Compound & System & measured & Functional & Formation energy from the elements [eV/atom] \\
\hline
rocksalt BaO & spin-unpolarized & BaO (rock-salt, Fm-3m): formation enthalpy -556.6 kJ/mol (298 K) & r2SCAN & -2.76 \\